Calculated properties

When BaO (phase not stated) at ambient pressure is measured, the electron mass is 0.86 m_e (500 to 700 K, polaron, Hall mobility). When NaCl-type BaO (under 4 GPa pressure) is calculated with revTPSS, the electron band mass is 0.45 m₀. We ran r2SCAN+D3(BJ) on ZnNaHBr2 (space group #47) and found that its electron band mass is 0.69 m₀. We ran PBE on cubic BaZrO3 (space group Pm-3m) and found that its electron band mass is 0.50 m₀. When SnZn3O4 (space group C2/m) is calculated with PBEsol, the electron band mass is 0.51 m₀. We ran r2SCAN on SnSi4C5 (space group #156) and found that its electron band mass is 0.36 m₀. We ran LDA on GeSi7 (space group #25) (applied [100]–[010] shear of +1.5%) (remark: doubtful: the k-points may have missed a band edge, or a crossing of bands) and found that its electron band mass is 0.35 m₀. We ran r2SCAN on MgCd5S3Se3 (space group P3m1) and found that its electron band mass is 0.15 m₀. We ran r2SCAN on Al2Zn2InScO8 (space group #6) (under 3 GPa pressure) and found that its electron band mass is 0.34 m₀.